a-InGaZnO₄, O atom (bonded to 1 In, 1 Ga and 1 Zn; 2.72 Å from the defect) at an O vacancy holding one H (charge -1; as H on metal; the missing O was bonded to 2 In and 1 Zn; nearest metals In at 1.8 Å, In at 1.9 Å, Zn at 2.2 Å, Ga at 2.8 Å and Ga at 3.0 Å); HSE06 on r2SCAN geometries (remark: such values missed their lab check; a learned potential made the glass; the structure isn't a minimum in HSE06; it may ionize in a larger cell; metals trap two of the electrons, and in HSE06 such forms are almost never as stable as charge +1); ¹⁷O C_Q: 4.40 MHz
amorphous In-Zn-O with In:Zn = 2:1, O atom (bonded to 4 In; 3.68 Å from the defect) at an O vacancy holding one H (charge +1; as H on metal; the missing O was bonded to 2 In and 1 Zn; nearest metals Zn at 1.8 Å, In at 2.1 Å, In at 2.6 Å, In at 3.7 Å and Zn at 3.8 Å); LAK on r2SCAN geometries (remark: such values missed their lab check; a learned potential made the glass; includes a lasting rearrangement of the glass; the sign means little, as η is near 1); ¹⁷O C_Q: 1.89 MHz
amorphous Ga2O3, O atom (bonded to 3 Ga; 2.70 Å from the defect) at an O vacancy (charge 0; the missing O was bonded to 3 Ga; nearest metals Ga at 1.4 Å, Ga at 1.7 Å, Ga at 2.3 Å, Ga at 3.0 Å and Ga at 3.6 Å); LAK on r2SCAN geometries (remark: such values missed their lab check; a learned potential made the glass); ¹⁷O C_Q: 6.33 MHz
amorphous In-Ga-O with In:Ga = 2:1, O atom (bonded to 1 In and 2 Ga; 2.89 Å from the defect) at an O vacancy holding two H (charge 0; as two H on metals; the missing O was bonded to 1 In and 2 Ga; nearest metals Ga at 1.9 Å, Ga at 2.0 Å, In at 2.5 Å, In at 3.1 Å and In at 3.3 Å); r²SCAN (remark: such values missed their lab check; a learned potential made the glass); ¹⁷O C_Q: 5.12 MHz; asymmetry ηQ of the quadrupole coupling tensor: 0.68
amorphous mixed oxide of indium, gallium and zinc in the atomic proportions 2:3:1, O atom (bonded to 4 In; 3.44 Å from the defect) at an O vacancy (charge +2; the missing O was bonded to 4 In; nearest metals In at 2.0 Å, In at 2.3 Å, In at 2.3 Å, In at 2.4 Å and Ga at 3.8 Å); HSE06 on r2SCAN geometries (remark: such values missed their lab check; a learned potential made the glass; includes a lasting rearrangement of the glass); ¹⁷O C_Q: 3.07 MHz
amorphous mixed oxide of indium, gallium and zinc in the atomic proportions 1:4:1, O atom (neighbours Ga at 1.88 Å (which has 4 O), Ga at 1.90 Å (4 O), Ga at 1.95 Å (2 O); 3.16 Å from the defect) at an O vacancy holding one H (charge -1; as H on metal; the missing O was bonded to 3 Ga; nearest metals Ga at 1.5 Å, Ga at 2.1 Å, Ga at 2.4 Å, Ga at 3.7 Å and Ga at 3.8 Å); LAK on r2SCAN geometries (remark: such values missed their lab check; a learned potential made the glass; metals trap two of the electrons, and in HSE06 such forms are almost never as stable as charge +1); ¹⁷O C_Q: 5.63 MHz; asymmetry ηQ of the quadrupole coupling tensor: 0.73
amorphous Ga-Zn-O with Ga:Zn = 1:5, O atom (bonded to 4 Zn; 2.57 Å from the defect) at an O vacancy holding two H (charge +2; as one H on metal and a hydroxyl; the missing O was bonded to 1 Ga and 3 Zn; nearest metals Ga at 1.7 Å, Zn at 2.1 Å, Zn at 2.1 Å, Zn at 2.3 Å and Zn at 3.4 Å); LAK on r2SCAN geometries (remark: such values missed their lab check; a learned potential made the glass); ¹⁷O C_Q: 2.64 MHz
amorphous In-Ga-Zn oxide (In:Ga:Zn = 2:1:3), O atom (bonded to 4 Zn at 1.95 to 2.04 Å), defect-free, quenched sample 4; r2SCAN with semicore states (remark: such values missed their lab check; a learned potential made the glass); ¹⁷O C_Q: 2.80 MHz